First-principles data

* CdBiSb (P1): r²SCAN+rVV10 absorption of a small sphere in water (400 to 700 nm) 9.9 μm²/μm³, absorption of a small sphere in water (700 to 1350 nm) 2.5 μm²/μm³
* monoclinic TbNi₂B₂ (C2/c, no. 15): r²SCAN electrons per atom (filled shells, Tb 5d) 2.1, band centre from the Fermi level (filled shells, Tb 5d) -3.14 eV, electrons per atom (filled shells, Ni 3d) 8.7, band centre from the Fermi level (filled shells, Ni 3d) -2.71 eV, electrons per atom (filled shells, B 2p) 2.7, band centre from the Fermi level (filled shells, B 2p) -4.10 eV
* hexagonal NiSe (P63/mmc): r²SCAN Neel temperature 616 K, mean field temperature 726 K, Curie Weiss temperature -566 K, magnon bandwidth 330 meV, fastest magnon speed 110 km/s, slowest magnon speed 91 km/s
* cubic TaWFe₄ (F4̄3m, no. 216): r²SCAN volume 13.1 Å³/atom
* rhombohedral Mn₂Fe₃Sb(PO₄)₆ (R3, no. 146): r²SCAN+U volume 12.5 Å³/atom
* orthorhombic Hf₃Rh₂PdGaAl₂ (Amm2, no. 38): r²SCAN bulk modulus 163 GPa
* rhombohedral Hg₂Tl₂Se (R3̄m, no. 166): r²SCAN+rVV10 nearest neighbours (Hg–Hg) 3.01 Å, nearest neighbours (Tl–Se) 3.13 Å
* tetragonal V₆MnFe (P4/mmm, no. 123): r²SCAN shear modulus 70.1 GPa, Young's modulus 178 GPa, Poisson ratio 0.27, density 6.80 g/cm³, hydrostatic bulk modulus 130 GPa, universal anisotropy index 0.84
* orthorhombic FeI₃Br₄ (Imm2, no. 44): r²SCAN+U+rVV10 mean electron effective mass 4.80 m_e
* triclinic Cu₄O(SeO₃)₃ (P1̄, no. 2): r²SCAN+U mean Bader basin volume (Cu) 10.3 Å³, mean Bader basin volume (Se) 17.5 Å³, mean Bader basin volume (O) 13.9 Å³
* hexagonal Ca₂RhAl₃ (P6₃/mmc, no. 194): r²SCAN unscreened plasma energy of free electrons 3.68 eV, least unscreened plasma energy over polarisations 3.22 eV, lowest plasmon 13.63 eV, plasmonic quality −ε1/ε2 at 633 nm 0.07, sunlight absorbed by an opaque piece 43 %, daylight through a 10 nm film 25 %
* Pt5CuZn6 (P2/m): r²SCAN formation energy -0.56 eV/atom